1. NpCoCd2O6 (P21/c, no. 14): r2SCAN+U Js 0.38 T
2. CoNi3Ba4S8 (Amm2, no. 38): DFT-r2SCAN log-log slope of magnetic moment versus volume 1.45, bulk modulus (K) 49.9 GPa